Calculated properties

| Compound | Symmetry | Case | Theory | Remark | Result |
|---|---|---|---|---|---|
| the gas-phase ligand exchange BBr3 + SiCl(CH3)3 → BBr2Cl + SiBr(CH3)3 | - | - | CCSD(T)//ωB97X-D3(BJ) | not checked against measurements | enthalpy change of the reaction at 298 K -6.2 kJ/mol |
| plasma-free ALD of TiSi₂ on Si/Ti-terminated C54-phase TiSi₂(131), with axes a < b < c, using Ti(CH₃CH(CH₃)O)4 followed by SiH₂I₂ | - | doses: 10 Pa for 2 s then 100 Pa for 10 s, with 5 s purges | a mean-field microkinetic model on optB88-vdW//rev-vdW-DF2 (worse than guessing on published processes) | this model missed its lab check; growth from the precursor alone may be false; the model has no sink for the precursor's carbon, so any that stays limits growth; saturation is unsure, as dense layers rebuild the surface; no growth of TiSi2, with solid SiC favoured; that may be false, as this functional puts deposition too far uphill | net growth per cycle of silicon at a deposition temperature of 100 °C 0.00 atoms/nm²; net growth per cycle of titanium at a deposition temperature of 100 °C 0.00 atoms/nm²; net growth per cycle of silicon at a deposition temperature of 200 °C 0.00 atoms/nm²; net growth per cycle of titanium at a deposition temperature of 200 °C 0.00 atoms/nm²; net growth per cycle of silicon at a deposition temperature of 300 °C 0.0086 atoms/nm²; net growth per cycle of titanium at a deposition temperature of 300 °C 0.00 atoms/nm² |
| one In adatom on Si(111):F (one F on each surface Si) | - | - | transition-state theory on rev-vdW-DF2 with r2SCAN+rVV10's prefactor | the same calculation in r2SCAN+rVV10 missed its lab check on barriers; an idealized termination; only a scale, as the barrier is under 3 kT | single-path hopping rate in the most favourable direction at 100 °C 5.8e+10 s⁻¹; single-path hopping rate in the most favourable direction at 250 °C 1.4e+11 s⁻¹; single-path hopping rate in the most favourable direction at 400 °C 2.2e+11 s⁻¹ |
| m-hafnium oxide | - | defect pair of a Ba-on-Hf substitution and an O vacancy (Ba_Hf–V_O), charge 0, on the O site with 3 Hf at 2.04 to 2.14 Å, atom: O with 2 Hf at 1.95 to 2.05 Å and 1 Ba at 2.38 Å, 2.4 Å from the defect | DFT (r2SCAN) | - | ground-state Bader charge of O -1.28 e; Δq_Bader(O) relative to the pristine bulk 0.01 e |
| a single Co adatom on Al(111) with Pd in a quarter of its top layer | - | - | r2SCAN+rVV10 | this method missed its lab check on metal adatoms; the adatom is metastable, as it's lower once it enters or rearranges the surface; functionals disagree on its spin; the added element's arrangement is assumed | E_ads (vs. isolated atom, negative = bound) -3.006 eV |
| beta-silicon nitride | - | defect pair of a C-on-Si substitution and a Ti-on-Si substitution (C_Si–Ti_Si), charge -3, spin 1/2, about C1 symmetry, nucleus: N with 1 C at 1.43 Å, 1 Si at 1.70 Å and 1 Ti at 1.91 Å, 1.91 Å from the atom with the most spin | hybrid DFT (HSE06) | - | nitrogen-14 hyperfine interaction tensor eigenvalue closest to zero -4.46 MHz; nitrogen-14 hyperfine interaction tensor eigenvalue with the middle absolute value -5.42 MHz; largest-magnitude principal component of the nitrogen-14 hyperfine interaction -6.99 MHz; part of the ¹⁴N hyperfine constant a_iso due to core-electron spin polarization 1.31 MHz |
| free-standing (1̄11) slab of monoclinic (P21/c) Hf₀.₅Zr₀.₅O₂ with 6 cation layers | - | alternating Hf and Zr layers, bare, 2 Lu and 1 V_O per 44 Å² cell with Lu substituted for Hf, dopants in the second cation layer | LDA on r2SCAN+rVV10 geometries | the same calculation in r2SCAN+rVV10 missed its lab check; includes a move of the O vacancy to the surface | E_seg(Lu) vs. slab center, negative means segregation is favored -0.615 eV per Lu |
| galena (lead sulfide) | Fm3̄m, cubic | Pt in an interstitial position (Ptᵢ), under the most favourable growth conditions for the dopant, Δμ_Pt = -0.14 eV relative to the elemental phase | r2SCAN+rVV10 with HSE06 band edges | a lower state may be missing; not checked against measurements | ΔE_f(q = 0) with the Fermi energy at the VBM 1.36 eV; defect formation energy at mid-gap 1.36 eV |
| hafnon (hafnium silicate) | - | defect pair of a N-on-O substitution and a P-on-Si substitution (N_O–P_Si), q = -1, S = 1/2, approximately C1 symmetry | hybrid DFT (HSE06) | this charge is never the stable one | total net spin on hafnium atoms 0.70 electrons; total net spin on nitrogen atoms 0.00 electrons; total net spin on oxygen atoms 0.26 electrons; total net spin on phosphorus atoms 0.01 electrons; total net spin on silicon atoms 0.03 electrons |
| polar orthorhombic (Pca21) ZrO2 with La on 6.25% of the cation sites and compensating vacancies on 1.56% of the O sites | - | (111) film at +1% biaxial strain, one quasi-random Zr30La2O63 cell, uniform polarization reversal with oxygen crossing the cation planes, through Pbcm | DFT (PBEsol) | not checked against measurements | barrier height for polarization switching 130.9 meV per formula unit; energy of the switched state referenced to the as-built state, dopants staying on the same sites 1.7 meV per formula unit; spontaneous polarization P_s (half the switched charge along c) 67.3 μC/cm2 |
| the reaction chd* → cyclo[CH2CHCHCHCHCH]* + H* on Mo(110) precovered with 10.7 F per nm² | - | 1.12 nm² cell, chd: 1,3-cyclohexadiene | rev-vdW-DF2 | the layer has a lower arrangement that the search missed; the layer rearranges into a higher form than its reference, and a lower one may exist | stretched C-H bond length in the TS geometry (bond breaking) 1.59 angstrom; magnitude of the imaginary frequency at the transition state in the rigid-slab approximation 817 cm-1; net Bader charge of the adsorbate at the transition state -0.79 e; ZPE(TS) − ZPE(reactant state) -0.12 eV |
| amorphous In-Ga-Zn oxide (In:Ga:Zn = 2:1:3) | - | Zn atom (bonded to 4 O; 3.65 Å from the defect) at interstitial H (charge -1; as H on metal; nearest metals Zn at 1.7 Å, Zn at 1.8 Å, Zn at 1.9 Å, Ga at 3.5 Å and In at 3.5 Å) | LAK on r2SCAN geometries | such values missed their lab check; a learned potential made the glass; usually not the lowest form at this charge; includes a lasting rearrangement of the glass; the sign means little, as η is near 1 | C_Q (e²qQ/h) of ⁶⁷Zn -16.4 MHz |